[r²SCAN] Y4Ru2Cu intermetallic [No. 166]: magnitude of the Cu quadrupole coupling constant = 1.39 MHz, highest ν_NQR(Cu) = 0.694 MHz
[r²SCAN] Mn2Rh9Cu [P4/mmm]: magnitude of the Cu quadrupole coupling constant = 0.482 MHz, highest ν_NQR(Cu) = 0.245 MHz